Computed values

Q: What does r2SCAN meta-GGA give for CsRbLiDyBr₆ [Pmmm] (remark: doubtful: it includes the strain energy of another functional's geometry)?
A: The ΔH_mix relative to Rb₂LiDyBr₆ (P4/mmm) and Cs₂LiDyBr₆ (P4/mmm) is 0.226 meV per atom.